DFT results

Within B3LYP-D4/C-PCM with 12 explicit outer waters, the aqueous species Ba(C2H4NO2)(H2O)8⁺ (tricapped trigonal prismatic, singlet, ligand bound by 1 carboxyl O; ligand, in any protonation state: glycinate) is found to have an avg. d(Ba–O_carboxyl) of 2.855 angstrom, an average barium–water bond length of 2.900 angstrom, a number of H-bonds donated to outer-shell waters of 11 and a number of H-bonds accepted by the solute from the outer waters of 6.